At the PET-OMAD-S (machine-learned potential) level, Al2Ag2S3Te [C2] shows a modulus of rigidity (Hill average) of 17.94 GPa, an E_Hill of 49.02 GPa and a Poisson's ratio (Voigt–Reuss–Hill average) of 0.367.
At the DFT-PBEsol level, the Ni2CoWSi5 (11-20) surface [P3m1] (7.5 Å thin film) shows a calculated bandgap energy of 0.00 eV.